At the r2SCAN level, the CrLiCs2Br6(10-10) surface in P-3m1 (19.3 Å thin film) shows a specific surface energy of 0.12 J m⁻².